Simulation summary

Compound, Symmetry, Case, Functional, Result
Zr4GaSi, "I422, tetragonal", -, DFT-PBEsol, c33 226.4 GPa; c44 101.1 GPa; ν_H 0.240; polycrystalline longitudinal sound velocity 5.861 km s⁻¹; transverse elastic wave velocity in the polycrystal 3.426 km s⁻¹; Debye temperature from elastic constants 421.9 K
TaAg2Al5, "I4/mmm, tetragonal", -, DFT-r2SCAN, c33 121.0 GPa; c44 57.69 GPa; ν_H 0.263; polycrystalline longitudinal sound velocity 5.163 km s⁻¹; transverse elastic wave velocity in the polycrystal 2.927 km s⁻¹; Debye temperature from elastic constants 382.5 K
MoPt5Cu4, "P4/mmm, tetragonal", -, DFT-PBEsol, c33 274.1 GPa; c44 119.8 GPa; ν_H 0.329; polycrystalline longitudinal sound velocity 4.699 km s⁻¹; transverse elastic wave velocity in the polycrystal 2.371 km s⁻¹; Debye temperature from elastic constants 331.8 K
Y2Pb, "P4/nmm, tetragonal", -, DFT-r2SCAN, c33 134.2 GPa; c44 36.06 GPa; ν_H 0.233; polycrystalline longitudinal sound velocity 3.870 km s⁻¹; transverse elastic wave velocity in the polycrystal 2.284 km s⁻¹; Debye temperature from elastic constants 243.1 K
SiS2, P42/nmc, on the lattice of GeS2, DFT (LDA), c33 30.89 GPa; ν_H 0.215
Mg2Cd2S3Te, "R3m, rhombohedral", -, DFT-r2SCAN, c33 88.67 GPa; c44 14.09 GPa; ν_H 0.354; polycrystalline longitudinal sound velocity 4.419 km s⁻¹; transverse elastic wave velocity in the polycrystal 2.102 km s⁻¹; Debye temperature from elastic constants 236.0 K
Y2PbC, "P63/mmc, hexagonal", -, DFT-r2SCAN, c33 151.9 GPa; c44 45.77 GPa; ν_H 0.238; polycrystalline longitudinal sound velocity 4.529 km s⁻¹; transverse elastic wave velocity in the polycrystal 2.655 km s⁻¹; Debye temperature from elastic constants 308.3 K
Ta5Se4, I4/m, -, DFT-PBEsol, c33 251.8 GPa; c44 84.36 GPa; ν_H 0.313; polycrystalline longitudinal sound velocity 4.287 km s⁻¹; transverse elastic wave velocity in the polycrystal 2.237 km s⁻¹; Debye temperature from elastic constants 283.8 K
Pb2LaTaO6, R-3, -, DFT-HSE06, c33 145.2 GPa; c44 51.90 GPa; ν_H 0.317; polycrystalline longitudinal sound velocity 4.106 km s⁻¹; transverse elastic wave velocity in the polycrystal 2.127 km s⁻¹; Debye temperature from elastic constants 283.9 K
Mo6SnSi, "P4/mmm, tetragonal", -, DFT-r2SCAN, c33 291.5 GPa; c44 104.7 GPa; ν_H 0.376; polycrystalline longitudinal sound velocity 5.786 km s⁻¹; transverse elastic wave velocity in the polycrystal 2.582 km s⁻¹; Debye temperature from elastic constants 346.6 K
Sc3As2Te, P-3m1, -, DFT-PBEsol, c33 135.7 GPa; c44 68.24 GPa; ν_H 0.236; polycrystalline longitudinal sound velocity 5.401 km s⁻¹; transverse elastic wave velocity in the polycrystal 3.176 km s⁻¹; Debye temperature from elastic constants 377.6 K
CaPb2Te3, "P-3m1, trigonal", on the lattice of SrPb2Te3, DFT-HSE06, c33 54.71 GPa; c44 30.14 GPa; ν_H 0.227; polycrystalline longitudinal sound velocity 3.122 km s⁻¹; transverse elastic wave velocity in the polycrystal 1.855 km s⁻¹; Debye temperature from elastic constants 185.7 K
ScNi3Ga2, "P63/mmc, hexagonal", -, DFT-PBEsol, c33 210.7 GPa; c44 65.06 GPa; ν_H 0.298; polycrystalline longitudinal sound velocity 5.669 km s⁻¹; transverse elastic wave velocity in the polycrystal 3.039 km s⁻¹; Debye temperature from elastic constants 427.5 K
Sc8AsP3Te4, R-3m, -, DFT-PBEsol, c33 140.6 GPa; c44 68.25 GPa; ν_H 0.234; polycrystalline longitudinal sound velocity 5.579 km s⁻¹; transverse elastic wave velocity in the polycrystal 3.289 km s⁻¹; Debye temperature from elastic constants 391.2 K
La2RhNiB2N2, "P-4m2, tetragonal", -, DFT-r2SCAN, c33 273.5 GPa; c44 72.16 GPa; ν_H 0.303; polycrystalline longitudinal sound velocity 5.984 km s⁻¹; transverse elastic wave velocity in the polycrystal 3.180 km s⁻¹; Debye temperature from elastic constants 444.6 K
Ti3Co2Al3, "P-62m, hexagonal", -, DFT-HSE06, c33 288.1 GPa; c44 100.6 GPa; ν_H 0.245; polycrystalline longitudinal sound velocity 7.508 km s⁻¹; transverse elastic wave velocity in the polycrystal 4.364 km s⁻¹; Debye temperature from elastic constants 593.4 K